## tetragonal MgHgTe2 in I-42d, tetragonal
an estimate of the branch point (r2SCAN+rVV10) results
branch-point energy E_BP above the valence-band edge: 0.98 eV

## cubic Hg7CdGa16O32 in P-43m, cubic
an estimate of the branch point (r2SCAN+rVV10) results
branch-point energy E_BP above the valence-band edge: 2.55 eV